DFT results

r2SCAN+rVV10 gives Pm-3m TbHg(110) on P63mc AlN(11-20) a shortest nearest-neighbor distance across the interface of 2.26 Å and a potential step due to the interface dipole of -0.136 eV.

r2SCAN+rVV10 predicts that the In(101)/InSiTe3(0001) interface has a shortest nearest-neighbor distance across the interface of 3.21 Å and a potential step due to the interface dipole of -0.789 eV.

r2SCAN+rVV10 gives the TaSi2(10-10)/ScF3(110) interface a shortest nearest-neighbor distance across the interface of 1.79 Å and a potential step due to the interface dipole of -2.02 eV.

r2SCAN+rVV10 predicts that the YB12(110)/La2Zr2O7(110) interface has a shortest nearest-neighbor distance across the interface of 1.38 Å and a potential step due to the interface dipole of 0.408 eV.

r2SCAN+rVV10 gives Fm-3m TaC(100) on P63mc BeO(11-20) a shortest nearest-neighbor distance across the interface of 1.97 Å and a potential step due to the interface dipole of -0.111 eV.

r2SCAN+rVV10 gives the BeO(0001)A/Si2N2O(100) interface, fit 4 a shortest nearest-neighbor distance across the interface of 1.49 Å.

r2SCAN+rVV10 gives the Ti3Se4(10-10)/Mg2Si(110) interface a shortest nearest-neighbor distance across the interface of 2.64 Å and a potential step due to the interface dipole of -0.0163 eV.

r2SCAN+rVV10 gives the NbGe2(10-10)/ZnSe(110) interface a shortest nearest-neighbor distance across the interface of 2.50 Å and a potential step due to the interface dipole of -1.03 eV.